DFT results

Cd<sub>3</sub>Mg<sub>2</sub>SSe<sub>4</sub> (R3m), ε<sub>biax</sub> = +0.75% in the (0001) plane
functional: hybrid DFT (HSE06)
calculated band gap: 2.04 eV

Bi<sub>2</sub>ZnF<sub>8</sub> (C2/m)
functional: DFT (r2SCAN)
reciprocal of the direction-averaged inverse hole effective mass: 1.442 m_e

Ni<sub>4</sub>PtZr (F-43m)
functional: PBEsol+DMFT
maximum long-time d-shell magnetic moment in the paramagnetic phase: 0.163 μB
largest instantaneous d-electron local moment: 1.027 μB
quasiparticle mass renormalization: 1.568

Sc<sub>5</sub>N<sub>4</sub> (R-3m)
functional: r²SCAN+D3(BJ)
atomic volume: 12.7 A^3/atom

Sr2CaNi3Si6 (C2/m)
functional: MACE-MPA-0 (machine-learned potential)
polycrystalline transverse sound velocity: 3.546 km/s
Debye temperature from elastic wave velocities: 442.3 K

AlIn2Se2P2 (C2/m)
functional: DFT-PBEsol
lowest q = 0 optical phonon frequency ν<sub>opt</sub> (minus sign if imaginary): -29.87 1/cm

rhombohedral Ca3SiO5 (R3m)
functional: DFT-PBEsol
lattice constant a: 7.091 Å
c lattice constant: 25.06 Å
volumetric mass density: 3.127 g/cm³
avg. NN distance r<sub>NN</sub>: 1.951 Å
shortest Ca–neighbor distance in the first coordination shell: 2.303 Å
longest Ca bond length in the first coordination shell: 2.468 Å
expt.: a = 7.057, c = 24.974 Å (R, single crystal, stabilized with Sr, single-crystal X-ray diffraction), density 3.02 g/cm³ (hatrurite, X-ray density)

RhSn2 (Fm-3m)
functional: vdW-DF2
bulk modulus: 67 GPa

ZrCu<sub>2</sub>Na<sub>2</sub>Te<sub>4</sub> (C2/m)
functional: hybrid DFT (HSE06)
electronic density of states near the Fermi level (within about 0.2 eV): 0.048 states/eV per atom

Al<sub>3</sub>GaInP<sub>5</sub> (Imm2)
functional: r²SCAN+D3(BJ)-ATM
remark: doubtful
average electron effective mass: 0.34 m_e

HfSi3C4 (P-4m2), on the lattice of TiSi3C4
functional: DFT (r2SCAN)
remark: doubtful
mean high-frequency relative permittivity: 8.559
orientationally averaged refractive index in the long-wavelength limit: 2.925

ordered Cd<sub>0.5</sub>Zn<sub>0.5</sub>S (R3m), uniaxially strained by -2.4% along [0001], zero transverse strain
functional: DFT-PBEsol
lowest q = 0 optical phonon frequency ν<sub>opt</sub> (minus sign if imaginary): 48.00 1/cm

AlGa<sub>2</sub>InP<sub>4</sub> (P-42m), ε<sub>biax</sub> = +1% in the (001) plane
functional: hybrid DFT (HSE06)
calculated band gap: 2.10 eV

Al<sub>3</sub>Cu<sub>2</sub>NiY<sub>3</sub> (P-62m)
functional: DFT-PBEsol
electrical resistivity at 300 K: 51.0 μΩ cm

ZnCu<sub>2</sub>SiSSe<sub>3</sub> (Cm)
functional: DFT-PBEsol
remark: doubtful
mean high-frequency relative permittivity: 9.611
orientationally averaged refractive index in the long-wavelength limit: 3.100

gamma-CuTi-type AgTi, uniaxially strained by +1.6% along [110]
functional: SCAN
electronic density of states near the Fermi level (within about 0.2 eV): 0.377 states/eV per atom
average Fermi velocity: 4.560 10⁵ m/s
strain-induced change in total energy: 1.255 meV/atom
tension-positive uniaxial stress: 1.477 GPa